Simulation summary

| crystal | space group | theory | remark | formation energy [eV per atom] |
|---|---|---|---|---|
| orthorhombic InAg₂AsSe₄ | Aem2 | HSE06 | - | -0.29 |
| PdSbF6 | Fm-3m | PET-MAD-S 1.6 (machine-learned potential) | - | -1.98 |
| tetragonal ZnCo₂V₂ | P4/mbm | r2SCAN | - | -0.03 |
| tetragonal ordered Hf₀.₆Zr₀.₄C | I4/mmm | r2SCAN+SOC | doubtful: it includes the strain energy of another functional's geometry | -1.11 |
| cubic AlMn₂Mo | Fm3̄m | LDA | doubtful: it includes the strain energy of another functional's geometry | 0.08 |
| In3Al2P4Sb | R3m | PET-OMAD-S (machine-learned potential) | - | -0.23 |
| tetragonal Al₃Ni₂V | P4/mmm | rMS-RPBEl | doubtful: it includes the strain energy of another functional's geometry | -0.54 |
| monoclinic ordered AlP₀.₄As₀.₆ | C2 | PBEsol | - | -0.49 |